First-principles data

Calculations on Mo_i in Si-rich a-SiN:H with 13 at.% H (in the 0 charge state, mean over the most stable site of each cell) with r2SCAN (remark: this method missed its lab check; the glass is a bond-switching model) yield a nearest-neighbor distance of Mo of 1.79 Å. Calculations on [Cu(C2H4NO2)(H2O)](aq) + C2H4NO2⁻(aq) ⇌ [Cu(C2H4NO2)2]⁻(aq) + H2O (ligand, in any protonation state: glycinate) with ωB97M-V/SMD//B3LYP-D4 with 12 explicit outer waters (remark: this method missed its lab check; the method's mean absolute error on like measurements is 1.8 log units) yield a log₁₀ K_bind (25 °C) of 5.1 and a standard reaction Gibbs energy at 25 °C of -29.1 kJ/mol.